Simulation summary

Compound; System; Method; Remark; Valence band maximum relative to the vacuum above (at K) [eV]; Share of the valence band maximum on layer 1 from the bottom [%]; Share of the valence band maximum on layer 2 from the bottom [%]; Conduction band minimum relative to the vacuum above (at 0.58 of the way from Γ to K) [eV]; Share of the conduction band minimum on layer 1 from the bottom [%]; Share of the conduction band minimum on layer 2 from the bottom [%]
bilayer of H-WSeTe (Te-W-Se from the bottom) on H-WSeTe (Se-W-Te from the bottom) in AbA BaB stacking; stacking order: bottom → top, anions: uppercase; rev-vdW-DF2 with spin-orbit coupling; not checked against measurements; -5.274; 50; 50; -4.314; 50; 50